| compound | case | functional | remark | intrinsic-atomic-orbital (IAO) charge of As (ground state) [e] |
|---|---|---|---|---|
| As-terminated GaAs(001)/Al2O3 heterostructure | As atom (bonded to 2 Ga at 2.49 to 2.54 Å and 1 As at 2.53 Å; 0.8 Å into the GaAs from the interface) in a stack | HSE06 | one small model of the interface | -0.10 |
| SiO2 on Si0.75Ge0.25(001) biaxially strained to the Si lattice constant | added As atom (bonded to 3 Si at 2.42 to 2.46 Å; 0.6 Å into the Si0.75Ge0.25 from the interface) at a Si dangling bond (backed by three Si) with As in place of the Si (charge 0; 0.6 Å into the Si0.75Ge0.25 from the interface) in a stack | HSE06 | one small model of the interface; the alloy is an ordered stand-in | -0.16 |
| As-terminated In0.5Ga0.5As(001)/Al2O3 heterostructure | As atom (bonded to 1 Al at 2.42 Å, 1 As at 2.52 Å, 1 Ga at 2.64 Å and 1 In at 2.66 Å; 1.3 Å into the In0.5Ga0.5As from the interface) in a stack | HSE06 | one small model of the interface; the alloy is an ordered stand-in | -0.18 |